RPBE gives P at the Σ5 (310)[001] symmetric tilt grain boundary in bcc Mo (one solute atom per 0.78 nm²) (remark: the same calculation in r2SCAN missed its lab check) a segregation energy at the preferred site with respect to the substitutional position in bulk Mo (negative = exothermic) of -1.56 eV.